Crystal & Space group & System & Method & Remark & Result \\
\hline
IrMo$_6$Pt & Pm$\bar{3}$, cubic & - & DFT-PBE & - & density of electronic states g(E) within roughly 0.2 eV on either side of the Fermi level 1.270 states/eV per atom; isotropic shear modulus μ (Hill approximation) 91.26 GPa; E$_{VRH}$ 246.4 GPa; C$_{11}$ 492.2 GPa; C$_{12}$ 164.2 GPa; C$_{44}$ 60.32 GPa \\
CoCuAl & F-43m & - & AM05 & - & density of electronic states g(E) within roughly 0.2 eV on either side of the Fermi level 0.842 states/eV per atom; mean Fermi speed 3.040 10⁵ m/s \\
OsRuB4 & Pmm2 & +2% biaxial strain in the (001) plane & rev-vdW-DF2 & - & density of electronic states g(E) within roughly 0.2 eV on either side of the Fermi level 0.220 states/eV per atom \\
AlCTiW & P$\bar{6}$m2, hexagonal & at 8 GPa & DFT-PBEsol & - & density of electronic states g(E) within roughly 0.2 eV on either side of the Fermi level 0.529 states/eV per atom \\
Mo$_6$NiPt & P4/mmm, tetragonal & - & DFT-PBEsol & - & density of electronic states g(E) within roughly 0.2 eV on either side of the Fermi level 0.827 states/eV per atom \\
Ce2AuO4 & I4/mmm, #139 & - & WC & - & density of electronic states g(E) within roughly 0.2 eV on either side of the Fermi level 1.686 states/eV per atom; spin polarisation of the electronic states near the Fermi level 88.61 %; largest single-site spin moment (m$_{max}$) 0.709 μB \\
AlAs$_4$B$_3$ & Imm2, orthorhombic & at 2 GPa & GFN1-xTB (tight binding) & doubtful: it relaxed to a cell whose proportions differ from the given one's by over 8% & density of electronic states g(E) within roughly 0.2 eV on either side of the Fermi level 0.282 states/eV per atom \\
ordered Hf$_{0.5}$Ti$_{0.5}$NiSi$_2$ & Pm, monoclinic & -2% uniaxial strain along [100] & DFT-PBE & doubtful: the k-mesh, or the interpolation on it, may be too coarse & density of electronic states g(E) within roughly 0.2 eV on either side of the Fermi level 0.578 states/eV per atom \\
BRh$_3$Y & Pm$\bar{3}$m, cubic & on the lattice of LaRh3B & DFT-PBE & - & density of electronic states g(E) within roughly 0.2 eV on either side of the Fermi level 0.774 states/eV per atom; ħω_p (directional average) 3.527 eV; orientation-averaged ρλ product 12.38 10⁻¹⁶ Ω m² \\
Ni3Pd & Fm-3m & - & DFT-PBE & - & density of electronic states g(E) within roughly 0.2 eV on either side of the Fermi level 1.624 states/eV per atom; mean Fermi speed 2.196 10⁵ m/s; spin polarisation of the electronic states near the Fermi level -74.89 %; largest single-site spin moment (m$_{max}$) 0.738 μB \\
Cu$_3$Pd$_3$Sn$_2$ & R$\bar{3}$m, rhombohedral & at 4 GPa & DFT-PBEsol & - & density of electronic states g(E) within roughly 0.2 eV on either side of the Fermi level 0.300 states/eV per atom \\
Bi$_2$NiZn & P$\bar{3}$m1, trigonal & - & WC & - & density of electronic states g(E) within roughly 0.2 eV on either side of the Fermi level 0.460 states/eV per atom; mean Fermi speed 6.220 10⁵ m/s \\
Ga4S3Te3 & C2/m & on the lattice of Sb4S3Te3 & DFT (LDA) & - & density of electronic states g(E) within roughly 0.2 eV on either side of the Fermi level 0.442 states/eV per atom \\
CaCu$_5$ & P6/mmm, hexagonal & - & DFT-r2SCAN & - & density of electronic states g(E) within roughly 0.2 eV on either side of the Fermi level 0.402 states/eV per atom \\
CsCl-type RuSi & Pm$\bar{3}$m, cubic & -0.8% biaxial strain in the (001) plane & AM05+SOC & - & density of electronic states g(E) within roughly 0.2 eV on either side of the Fermi level 0.111 states/eV per atom; E(ε) − E(0) 3.125 meV atom⁻¹; mean in-plane normal stress in the tension-positive convention -5.033 GPa \\
GaPbTi$_6$ & P$\bar{6}$m2, hexagonal & +3% uniaxial strain along [11-20] & DFT-r2SCAN & - & density of electronic states g(E) within roughly 0.2 eV on either side of the Fermi level 0.819 states/eV per atom; E(ε) − E(0) 3.049 meV atom⁻¹; uniaxial stress (tension positive) 2.237 GPa \\